Computed values

* H/Si(111) at a coverage of one H on every top-layer Si atom, etch step (*Si)GeCl3 + H2O(g) → *SiH + GeCl3(OH)(g) (H2O breaking the last Ge-Si back bond), in-plane cell area of 1.15 nm²: HSE06-D3(BJ)//r2SCAN+rVV10 (remark: r2SCAN+rVV10 missed its lab check on barriers) activation barrier (from the adsorbed state) 2.55 eV, transition-state energy (relative to the separated reactants) 2.32 eV, reverse barrier (from the adsorbed products) 1.91 eV
* fluorinated Y2O3(111) surface of the bixbyite phase at a F coverage of 3.1 nm⁻², reaction Y(CH3)2* + F* + Al(CH3)3(g) → Y(CH3)3* + AlF(CH3)2(g) at a top Y atom (originally bonded to 3 O and 3 F), cell area 1.94 nm²: ωB97M-V//r2SCAN+rVV10 (remark: not checked against measurements; a state may be metastable) reaction energy of the ligand's uptake 0.93 eV
* amorphous In-Ga-Zn oxide (In:Ga:Zn = 4:2:3), In atom (bonded to 5 O and 1 H; to 5 O without the defect; 1.87 Å from the defect) at interstitial H (charge -1; as H on metal; nearest metals Zn at 1.8 Å, In at 1.9 Å, Zn at 3.0 Å, Zn at 3.1 Å and In at 3.2 Å): LAK on r2SCAN geometries (remark: such values missed their lab check, which had only other elements; a learned potential made the glass; usually not the lowest form at this charge) quadrupole coupling C_Q of ¹¹⁵In 111 MHz
* one Co atom on free-standing pristine graphene: r2SCAN+rVV10 (remark: this method missed its lab check) binding energy (at its deepest site, against the free atom, positive if bound) 0.82 eV, energy relative to the free atom (at the transition state for passing through) 7.04 eV, energy relative to bulk Co (at its deepest site) 4.07 eV, energy relative to bulk Co (at the transition state for passing through) 11.94 eV
* the gas-phase protolysis AlF3 + HI → AlF2I + HF: CCSD(T)//ωB97X-D3(BJ) reaction enthalpy at 298 K 38.5 kJ/mol
* H-covered InP(001)-2×2, reaction InCH3(g) + H* → InH(CH3)* (insertion in a surface bond) at a surface P atom, one H on each dimer, 1.39 nm² cell: transition-state theory on RPBE//r2SCAN+rVV10 (remark: not checked against measurements; a lower path may exist) log10 of the rate of crossing the barrier in s⁻¹ (from the gas at 1 Torr, per free site, 400 °C) -2.0, log10 of the rate of crossing the barrier in s⁻¹ (from the gas at 1 Torr, per free site, 550 °C) -1.1, log10 of the rate of crossing the barrier in s⁻¹ (from the gas at 1 Torr, per free site, 700 °C) -0.4
* the gas-phase dissociative electron attachment e⁻ + BuPO3H2 → CH2CH2P(O)(OH)2 + C2H5⁻, parent molecule: butylphosphonic acid: CCSD(T)//ωB97X-D3(BJ) (remark: not checked against measurements) thermochemical threshold energy at 0 K 3.98 eV
* SiCl3N(CH3)2(a) → N(CH3)2(a) + SiCl3(a) at the Si-terminated CoSi2(111) surface: harmonic transition-state theory on RPBE//rev-vdW-DF2 (remark: only an estimate, as no saddle converged) log10 of the backward rate constant in s⁻¹ (300 °C, per site at unit coverages) -5.2, log10 of the reaction probability per collision from the gas (300 °C) -24.5